DFT results

BeZnO2 [P3m1], Li substituting for Be, 1 in 9
functional: PBE+D3(BJ)
remark: doubtful
total magnetization of the cell: 0.008 μ_B
largest atomic spin magnetic moment: 0.001 μ_B

Na6Cl5I [Cmmm], neutral Na vacancy (site 1 of 4), 24-atom cell
functional: PBEsol
total magnetization of the cell: 1 μ_B
largest atomic spin magnetic moment: 0.164 μ_B

Mg2CdZnO4 [P4mm], neutral vacancy on the zinc sublattice (V_Zn), 32-atom cell
functional: PBEsol+D3(BJ)
remark: doubtful: the moment doesn't fit the electron count, so bands are partly filled on this k-mesh
total magnetization of the cell: 0.665 μ_B
largest atomic spin magnetic moment: 0.194 μ_B

ScGaAlN3 [P3m1], neutral vacancy on the aluminum sublattice (V_Al) (site 2 of 2), 36-atom cell
functional: r2SCAN
remark: doubtful: the moment doesn't fit the electron count, so bands are partly filled on this k-mesh
total magnetization of the cell: 2.786 μ_B
largest atomic spin magnetic moment: 0.390 μ_B

SnAsSe3, Ga substituting for Sn in a sheet, 1 in 6
functional: PBEsol
remark: doubtful
total magnetization of the cell: 0.496 μ_B
largest atomic spin magnetic moment: 0.042 μ_B

CdZn5S3Se3 [P3m1], neutral vacancy on the zinc sublattice (V_Zn) (site 3 of 5), 36-atom cell
functional: r2SCAN
remark: doubtful: the moment doesn't fit the electron count, so bands are partly filled on this k-mesh
total magnetization of the cell: 1.445 μ_B
largest atomic spin magnetic moment: 0.188 μ_B

GeSi2N4 [Cc], Bi substituting for Ge, 1 in 4
functional: r2SCAN+rVV10
total magnetization of the cell: 1 μ_B
largest atomic spin magnetic moment: 0.194 μ_B

MgZnO2 [Pmn2_1], silver incorporated on the zinc sublattice (Ag_Zn), 1 in 8
functional: PBEsol
total magnetization of the cell: 1 μ_B
largest atomic spin magnetic moment: 0.278 μ_B